Calculated properties

formula & system & functional & remark & log10 of the fractional coverage of physisorbed or chemisorbed intact molecules in equilibrium with the gas at 250 °C, not counting reactions \\
\hline
amorphous SiO2 with 4.1 OH per nm² & tris(acetylacetonato)ruthenium adsorbed on a full inhibitor layer of acetic acid (bound by AcOH + OH* → C2H3O2* + H2O; 3.4 per nm²), 1.45 nm² cell, gas at 10 Pa & transition-state theory on rev-vdW-DF2//r2SCAN+rVV10 & not checked against measurements; crowded by its periodic images; one patch of a glass that a learned potential made; the slab has a lower form; with estimated vibrations & -5.9 \\